DFT results

Task: estimate the HSE06 hybrid DFT result for Mn2V3O8 [C2/m, No. 12].
Answer: enthalpy of formation -2.4 eV per atom

Task: estimate the r2SCAN+U result for the (100) facet of BiMnVO5 [P-1, No. 2].
Answer: VBM depth below vacuum 4.8 eV

Task: estimate the r2SCAN meta-GGA result for GdMg2Sn [I4/mmm, No. 139].
Answer: calculated energy band gap 0.0 eV

Task: estimate the r2SCAN+U+rVV10 result for the (21-30) facet of 2H delafossite AuAlO2.
Answer: surface formation energy 1.6 J/m2